Computed values

At the DFT (PBEsol) level, a SnPb2S2Te(11-20) slab (P-3m1) (4.3 Å thick layer) shows a CBM depth below vacuum of 3.40 eV.
At the HISS level, an Y4N2S2Se(010) slab (C2/m) (5.7 Å thick layer) shows a CBM depth below vacuum of 2.76 eV.
According to r2SCAN+D3(BJ), a two-dimensional crystal of BiSc2SbTe6 (Pm) (1-layer-thick film) (remark: doubtful) has a CBM depth below vacuum of 4.72 eV.
At the SOGGA level, a ZnCdMg2O4(11-20) slab (P3m1) (8.3 Å thick layer) shows a CBM depth below vacuum of 3.98 eV.
According to SOGGA, a film, in (110) orientation, of Ga2PAs (thickness of about 10 Å, with substitution of the outermost As by Sb) has a CBM depth below vacuum of 4.01 eV.
At the TASK level, a two-dimensional crystal of MoWS3Te (Pm) (1-layer-thick film) (remark: doubtful) shows a CBM depth below vacuum of 3.17 eV.
At the r2SCAN+D3(BJ) level, an Al2GaInO6(001) slab (C2/c) (10.4 Å thick layer) shows a CBM depth below vacuum of 4.92 eV.
At the HSE06 hybrid DFT level, a SnSrF6(001) slab (Fm-3m) (13.1 Å thick layer) shows a CBM depth below vacuum of 3.10 eV.
According to HSE06 hybrid DFT, the (10-10) surface of MnSe (P63mc) (14.3 Å film) (remark: not the ground state) has a CBM depth below vacuum of 3.53 eV.
According to N12, the (010) surface of Sr2ZnPBi (P21/m) (4.5 Å film) has a CBM depth below vacuum of 2.60 eV.
At the r2SCAN meta-GGA level, a Ba2SbSnP(100) slab (P2_1/m) (14.7 Å thick layer) shows a CBM depth below vacuum of 2.51 eV.
According to HISS, a Li3K2Br5(010) slab (C2/m) (6.3 Å thick layer) has a CBM depth below vacuum of 1.59 eV.